DFT results

| Compound | Case | Method | Result |
|---|---|---|---|
| gaseous ZnCl2(CO) | - | PBE0-D3(BJ) | Zn-Cl distance (centre to ligand) 2.092 Å; Zn-C distance (centre to ligand) 2.486 Å; intrinsic atomic orbital charge on the central Zn 1.35 e; Bader charge on the central Zn 1.12 e |
| gaseous ZnCl | name: zinc monochloride | ωB97X-D3(BJ) | Zn-Cl distance 2.156 Å |